Simulation summary

At the r²SCAN+rVV10 level, C12H9CdCl2N3 in P-1, #2 shows an electron effective mass m* of 8.00 mₑ.
According to r2SCAN, V3CrRu4 in Pmmm, #47 has an interband imaginary permittivity ε″ at 3 eV of 33 and an interband imaginary permittivity ε″ at 5 eV of 12.
According to r2SCAN, Sc5Co2In2Ga in P4/mbm, #127 has a magnitude of C_Q(In) of 114 MHz, a maximum indium nuclear quadrupole resonance (NQR) frequency of 18.8 MHz, a principal component of the electric field gradient at the gallium site of 6.34 ×10²¹ V/m², an EFG asymmetry parameter η at the Ga site of 0.00, a magnitude of C_Q(Ga) of 26.2 MHz and a maximum gallium nuclear quadrupole resonance (NQR) frequency of 13.1 MHz.
At the r²SCAN+U shifted to the HSE06 gap level, CaNiPd3O8 in R-3m, #166 shows an ordinary refractive index at 589 nm of 2.68 and an index of refraction for c-polarized light (589 nm) of 2.23.